r²SCAN+rVV10 shifted to the HSE06 gap predicts that SnSr2SbP [P2_1/m] has a refractive index n (λ → ∞) of 3.14, an electronic dielectric constant of 9.83, a n(589 nm) of 4.29, a long-wavelength refractive-index anisotropy of 0.497, a refractive-index anisotropy at 589 nm of 1.494 and an energy at which direct absorption first reaches 1 per micrometre of 1.36 eV.

r²SCAN shifted to the HSE06 gap gives IrSiSe [P21/c] a refractive index n (λ → ∞) of 3.69, an electronic dielectric constant of 13.6, a n(589 nm) of 4.39, a long-wavelength refractive-index anisotropy of 0.215, a refractive-index anisotropy at 589 nm of 0.472 and an energy at which direct absorption first reaches 1 per micrometre of 1.75 eV.